Simulation summary

Compound	Space group	Case	Method	Remark	Result
defect chalcopyrite Ga2Te4Zn	I-4, no. 82	(110) slab	DFT (r2SCAN)	may be polar	surface energy 0.43 J/m²
GaP doped with cadmium to 8×10¹⁶ cm⁻³ and strained by +0.5%	-	-	VASP (r2SCAN)	the next with an even envelope	splitting to the next level 29.0 meV